Simulation summary

PET-MAD-S 1.6 (machine-learned potential) predicts that rock-salt LiCl in Fm-3m has a formation energy per atom of -2.1 eV/atom. Experiment gives it a formation enthalpy of -408.6 kJ/mol (298 K).
rev-vdW-DF2 gives a freestanding sheet of Sn2SSe in Amm2, orthorhombic (1 layer) a formation energy per atom of -0.4 eV/atom.
PBE predicts that CoRuCu2Al8 in I4/mmm (remark: doubtful: it includes the strain energy of another functional's geometry) has a formation energy per atom of -0.2 eV/atom.
LDA predicts that Ti4S4TeSe3 in P3m1, trigonal (remark: doubtful: it includes the strain energy of another functional's geometry) has a formation energy per atom of -1.4 eV/atom.
MACE-MPA-0 (machine-learned potential) gives GeSnO4 in P21 a formation energy per atom of -1.6 eV/atom.
PET-OMat-S (machine-learned potential) gives PdNiGe in P4/nmm, tetragonal a formation energy per atom of -0.5 eV/atom.
PBE+D3(BJ) predicts that a freestanding sheet of SrH4O3 in Pmc2_1, orthorhombic (1 layer) has a formation energy per atom of -1.6 eV/atom.
LDA gives TiWAlC in P-3m1 a formation energy per atom of -0.4 eV/atom.
r2SCAN gives SnSiO4 in Pnc2, orthorhombic (remark: doubtful: it includes the strain energy of another functional's geometry) a formation energy per atom of -2.3 eV/atom.
r2SCAN predicts that Al2H3P3O9 in P6_3/m, hexagonal (remark: doubtful: it includes the strain energy of another functional's geometry) has a formation energy per atom of -2.2 eV/atom.
LDA gives YScN2 in P3m1, trigonal a formation energy per atom of -2.2 eV/atom.
SevenNet-l3i5+D3(BJ) (machine-learned potential) gives a freestanding sheet of SnPtS4 in P2/m, monoclinic (1 layer) a formation energy per atom of -0.4 eV/atom.
PBEsol gives Mg2AuCd in Fm-3m, cubic a formation energy per atom of -0.4 eV/atom.
optB86b-vdW gives InTe in P-6m2 (remark: doubtful: it includes the strain energy of another functional's geometry) a formation energy per atom of -0.3 eV/atom. As measured, InTe (I4/mcm) has a formation enthalpy of -17.2 kcal/mol (298 K).
rev-vdW-DF2 predicts that GeBi2Te4 in R3m, rhombohedral has a formation energy per atom of -0.2 eV/atom. As measured, GeBi2Te4 (R-3m) has a formation enthalpy of -149.8 kJ/mol (298 K, EMF).
PBEsol predicts that Hf2ZrN2 in P2/m, monoclinic has a formation energy per atom of -1.6 eV/atom.
PBEsol gives PbCdTe2 in R-3m, rhombohedral a formation energy per atom of -0.3 eV/atom.
r2SCAN predicts that chalcopyrite CdGeP2 in I-42d, tetragonal has a formation energy per atom of -0.2 eV/atom. In experiments on it, the formation enthalpy is -97.2 kJ/mol, or -0.252 eV/atom.
LAK predicts that Al3GaP2As2 in Pm, monoclinic (remark: doubtful: it includes the strain energy of another functional's geometry) has a formation energy per atom of -0.6 eV/atom.
PBE predicts that Sn2GeSi in P3m1 has a formation energy per atom of 0.2 eV/atom.
rev-vdW-DF2 predicts that VOCl in Pmmn has a formation energy per atom of -2.0 eV/atom. In experiments on VOCl (Pmmn), the formation enthalpy is -607 kJ/mol, or -2.1 eV/atom (298 K).
PBEsol gives SnSiGe2 in Cm, monoclinic a formation energy per atom of 0.0 eV/atom.
PBE predicts that CoAgAl4 in R-3m, rhombohedral has a formation energy per atom of -0.2 eV/atom.
PBE predicts that B4 MgO (remark: doubtful: it includes the strain energy of another functional's geometry) has a formation energy per atom of -2.5 eV/atom. Experiment gives MgO (periclase, Fm-3m) a formation enthalpy of -143.84 kcal/mol, or -3.1188 eV/atom.
LDA predicts that Ni2Au in C2/m, monoclinic (remark: doubtful: it includes the strain energy of another functional's geometry) has a formation energy per atom of 0.2 eV/atom.
PBEsol predicts that NaLi3Cu4O4 in Imm2 has a formation energy per atom of -1.1 eV/atom.
r2SCAN gives Sn2Si3C2Ge3 in Cm, monoclinic (remark: doubtful: it includes the strain energy of another functional's geometry) a formation energy per atom of 0.3 eV/atom.
PBEsol predicts that SrCaHfGeO6 in F-43m, cubic has a formation energy per atom of -2.9 eV/atom.
PET-MAD-S 1.6 (machine-learned potential) predicts that Hf2Zr2N3 in R3m has a formation energy per atom of -1.7 eV/atom.
PBE gives hexagonal NbSi2 a formation energy per atom of -0.6 eV/atom. Experimentally, NbSi2 (P6222) has a formation enthalpy of -32.1 kcal/mol (298 K).
PET-OMAD-S+D3(BJ) (machine-learned potential) predicts that In6P3Sb2As in P31m, trigonal has a formation energy per atom of -0.1 eV/atom.
PBEsol predicts that TaNbN2 in Imm2 (remark: doubtful: it includes the strain energy of another functional's geometry) has a formation energy per atom of -1.3 eV/atom.